r²SCAN run on amorphous In-Ga-Zn-O (In:Ga:Zn = 2:1:3), Zn atom (bonded to 4 O; 3.33 Å from the defect) at an O vacancy (charge 0; the missing O was bonded to 1 In and 2 Zn; nearest metals Zn at 1.2 Å, In at 1.8 Å, Zn at 2.5 Å, Zn at 3.3 Å and Zn at 3.3 Å) (remark: such values missed their lab check; a learned potential made the glass) finished: quadrupole coupling C_Q of ⁶⁷Zn = -27.8 MHz, field-gradient asymmetry η = 0.42
r²SCAN run on amorphous Ga-Zn oxide (Ga:Zn = 2:1), Zn atom (bonded to 4 O; 3.86 Å from the defect) at interstitial H (charge -1; as H on metal; nearest metals Ga at 1.5 Å, Ga at 3.3 Å, Zn at 3.3 Å, Ga at 3.3 Å and Ga at 3.4 Å) (remark: such values missed their lab check; a learned potential made the glass; usually not the lowest form at this charge; includes a lasting rearrangement of the glass) finished: quadrupole coupling C_Q of ⁶⁷Zn = -9.0 MHz, field-gradient asymmetry η = 0.85
HSE06 on r²SCAN geometries run on amorphous Ga-Zn-O with Ga:Zn = 1:5, Zn atom (bonded to 4 O at 1.94 to 2.07 Å) (the higher in coupling of 2 such), quenched structure 4, no defects (remark: such values missed their lab check; a learned potential made the glass) finished: quadrupole coupling C_Q of ⁶⁷Zn = 23.8 MHz
r²SCAN run on amorphous In-Zn-O with In:Zn = 1:3, Zn atom (bonded to 5 O at 2.04 to 2.12 Å), quenched structure 7, no defects (remark: such values missed their lab check; a learned potential made the glass) finished: quadrupole coupling C_Q of ⁶⁷Zn = 11.5 MHz, field-gradient asymmetry η = 0.39
HSE06 on r²SCAN geometries run on amorphous Ga-Zn-O with Ga:Zn = 1:1, Zn atom (bonded to 4 O at 1.96 to 2.01 Å), quenched structure 7, no defects (remark: such values missed their lab check; a learned potential made the glass) finished: quadrupole coupling C_Q of ⁶⁷Zn = -7.9 MHz
HSE06 on r²SCAN geometries run on amorphous In-Zn-O with In:Zn = 1:2, Zn atom (bonded to 4 O at 1.90 to 2.11 Å), quenched structure 7, no defects (remark: such values missed their lab check; a learned potential made the glass) finished: quadrupole coupling C_Q of ⁶⁷Zn = 27.3 MHz
HSE06 on r²SCAN geometries run on amorphous In-Ga-Zn oxide (In:Ga:Zn = 5:1:6), Zn atom (bonded to 4 O at 1.90 to 2.19 Å), defect-free, quenched sample 5 (remark: such values missed their lab check; a learned potential made the glass; the sign means little, as η is near 1) finished: quadrupole coupling C_Q of ⁶⁷Zn = -27.1 MHz
HSE06 on r²SCAN geometries run on amorphous Ga-Zn-O with Ga:Zn = 1:2, Zn atom (with a share of the trapped electrons; neighbours O at 1.94, 2.00 and 2.09 Å; nearest metal Ga at 2.40 Å; 4.02 Å from the defect) at interstitial H (charge -1; as a hydroxyl; nearest metals Zn at 2.2 Å, Zn at 2.4 Å, Zn at 2.5 Å, Zn at 2.6 Å and Zn at 2.7 Å) (remark: such values missed their lab check; a learned potential made the glass; metals trap two of the electrons, and in HSE06 such forms are almost never as stable as charge +1; includes a lasting rearrangement of the glass) finished: quadrupole coupling C_Q of ⁶⁷Zn = -20.4 MHz, field-gradient asymmetry η = 0.27
HSE06 on r²SCAN geometries run on amorphous In-Zn-O with In:Zn = 1:5, Zn atom (bonded to 4 O at 1.91 to 2.09 Å), quenched structure 6, no defects (remark: such values missed their lab check; a learned potential made the glass) finished: quadrupole coupling C_Q of ⁶⁷Zn = 36.5 MHz
r²SCAN run on amorphous In-Zn-O with In:Zn = 1:1, Zn atom (bonded to 4 O; 3.61 Å from the defect) at interstitial H (charge -1; as H on metal; nearest metals Zn at 1.6 Å, Zn at 1.6 Å, In at 2.9 Å, In at 2.9 Å and In at 3.2 Å) (remark: such values missed their lab check; a learned potential made the glass; usually not the lowest form at this charge; includes a lasting rearrangement of the glass; the sign means little, as η is near 1) finished: quadrupole coupling C_Q of ⁶⁷Zn = -22.2 MHz, field-gradient asymmetry η = 0.97
HSE06 on r²SCAN geometries run on amorphous In-Ga-Zn-O (In:Ga:Zn = 3:2:1), Zn atom (bonded to 4 O at 1.93 to 2.05 Å), quenched structure 7, no defects (remark: such values missed their lab check; a learned potential made the glass) finished: quadrupole coupling C_Q of ⁶⁷Zn = 31.0 MHz
r²SCAN run on amorphous In-Ga-Zn-O (In:Ga:Zn = 1:3:6), Zn atom (bonded to 3 O; to 4 O without the defect; 2.23 Å from the defect) at an O vacancy (charge +2; the missing O was bonded to 1 Ga and 3 Zn; nearest metals Zn at 2.2 Å, Ga at 2.3 Å, Zn at 2.5 Å, Zn at 2.6 Å and Ga at 3.1 Å) (remark: such values missed their lab check; a learned potential made the glass; includes a lasting rearrangement of the glass) finished: quadrupole coupling C_Q of ⁶⁷Zn = 48.7 MHz, field-gradient asymmetry η = 0.56
HSE06 on r²SCAN geometries run on amorphous In-Ga-Zn-O (In:Ga:Zn = 1:1:2), Zn atom (bonded to 5 O; to 4 O without the defect; 3.70 Å from the defect) at an O vacancy holding one H (charge -1; as H on metal; the missing O was bonded to 1 Ga and 2 Zn; nearest metals Zn at 1.6 Å, Ga at 1.7 Å, Zn at 2.1 Å, Zn at 3.2 Å and Ga at 3.3 Å) (remark: such values missed their lab check; a learned potential made the glass; it may ionize in a larger cell; metals trap two of the electrons, and in HSE06 such forms are almost never as stable as charge +1) finished: quadrupole coupling C_Q of ⁶⁷Zn = 9.6 MHz
LAK on r²SCAN geometries run on amorphous In-Ga-Zn-O (In:Ga:Zn = 2:1:2), Zn atom (neighbours O at 1.90, 1.95, 2.00 and 2.02 Å; nearest metal Zn at 3.06 Å; 2.7 Å from the defect) at an O vacancy (charge +2; the missing O was bonded to 1 In, 1 Ga and 1 Zn; nearest metals Zn at 2.7 Å, Zn at 2.7 Å, Ga at 2.8 Å, In at 3.1 Å and Ga at 3.6 Å) (remark: such values missed their lab check; a learned potential made the glass; includes a lasting rearrangement of the glass; the sign means little, as η is near 1) finished: quadrupole coupling C_Q of ⁶⁷Zn = 23.1 MHz, field-gradient asymmetry η = 0.93